We ran r2SCAN on Al3GaN4 in #221 and found that its median energy of the optical transitions is 9.830 eV.